DFT results

According to r2SCAN+rVV10, an F atom (bonded to W, and to 2 Co of the surface) of intact adsorbed WF6 on bare Co(0001) slab (coverage 1.19 per nm²) (remark: partly dissociated, with a bond stretched by over 18%) has a F–W bond length of 2.22 Å, a shortest F–Co bond length to the surface of 2.11 Å, a largest F(adsorbate)–Co(surface) bond distance of 2.12 Å and a height h above the top non-H atom of the adsorbate-free slab of 1.7 Å.